DFT results

Hf2SnS5Se (Cm), nanosheet, 2-layer-thick film by TPSS -> theoretical smallest direct gap 1.262 eV